rev-vdW-DF2 run on reaction RhCp(CO)2* + O* → Rh(CO)2* + cyclo[CH(O)CHCHCHCH]* on Rh(211) precovered with 7.9 O per nm², cell cross-section 1.78 nm^2 (remark: the layer rearranges into a higher form than its reference, and a lower one may exist) finished: breaking Rh-C bond distance at the TS = 2.80 Å, carbon-oxygen distance in the activated complex (bond being formed) = 1.87 Å, abs(ν_imag) at the TS, rigid slab = 434 cm-1, q_Bader(ads) at the TS = -0.67 e, E_ZPE(TS) − E_ZPE(IS) = 0.00 eV